DFT results

* B2Ru5Ta2Ti (P4/mbm, No. 127): r2SCAN calculated band gap in the presence of spin-orbit coupling 0.00 eV
* AgBr5Np (C2/c, No. 15): r2SCAN+U magnetization M 0.00 Bohr magnetons per atom